Computed values

Q: What does PBEsol give for the point defect Si(C) (next to 3 Ta and 3 Ti) in Ti2TaAlC2 (P-3m1, #164) (1 in 16)?
A: The DOS near EF (about ±0.4 eV) is 0.342 states/eV per atom.

Task: estimate the r2SCAN result for the point defect Cs(Ba) (site 1 of 3) in Ba6Ga2O (P21/c, #14) (1 in 24).
Answer: ΔE_sub 0.93 eV

Task: estimate the PBEsol result for MnNi6Cd (P4/mmm, #123).
Answer: mean atomic volume 11.6 A^3/atom

Q: What does r2SCAN+SOC give for Ir2Ni5Ga (Fmmm, #69)?
A: The DOS near EF (about ±0.4 eV) is 1.237 states/eV per atom.